First-principles data

compound & space group & system & theory & remark & surface energy per unit area [J m-2] \\
\hline
Pd$_2$Rh(0001) surface & #164 & 13.5 Å thick film & DFT (PBE) & - & 1.3 \\
platinum ditelluride(11$\bar{2}$0) surface & #164 & 10.1 Å thick film & DFT (PBEsol) & doubtful: it includes the strain energy of another functional's geometry & 0.9 \\
HfZr2Ti2N5 & I4/mmm & (110) surface, 8.9 Å film & DFT (PBE) & - & 1.3 \\
cubic germanium telluride(100) surface & - & 18.0 Å thick film & RPBE & doubtful: it includes the strain energy of another functional's geometry & 0.0 \\
WGeSi & I4mm & (100) surface, 4.9 Å film & DFT (LDA) & doubtful: it includes the strain energy of another functional's geometry & 2.4 \\
AlGaN$_2$(010) surface & #8 & 7.9 Å thick film & PBE+D3(BJ) & doubtful: it includes the strain energy of another functional's geometry & 2.3 \\
TaW$_2$(001) surface & #69 & 13.6 Å thick film & PW91 & doubtful: it includes the strain energy of another functional's geometry & 3.3 \\
ScPO4 & I-4 & (100) surface, 14.3 Å film & DFT (PBE) & - & 0.8 \\
Co3Si & P63/mmc & (0001) surface, 5.9 Å film & r2SCAN+rVV10 & - & 2.7 \\
delta′-NbN & P63/mmc & (11-20) surface, 6.0 Å film & PET-OMat-S (machine-learned potential) & - & 2.2 \\
Sc3InN4 & R-3m & (11-20) surface, 6.4 Å film & DFT (r2SCAN) & doubtful: it includes the strain energy of another functional's geometry & 2.5 \\
PbTe & Fm-3m & (110) surface, 4.5 Å film & RPBE & doubtful: it includes the strain energy of another functional's geometry & 0.1 \\
aluminum tantalate(110) surface & #12 & 7.2 Å thick film & DFT (PBE) & - & 0.8 \\
α-Bi2Pd & C2/m & (010) surface, 8.7 Å film & DFT (r2SCAN) & doubtful: it includes the strain energy of another functional's geometry & 0.6 \\
AsMo$_2$P$_3$Ta$_2$(010) surface & #8 & 6.6 Å thick film & PET-OMat-S (machine-learned potential) & - & 2.2 \\
GeNiPtSi(010) surface & #11 & 5.4 Å thick film & MACE-MPA-0 (machine-learned potential) & - & 1.3 \\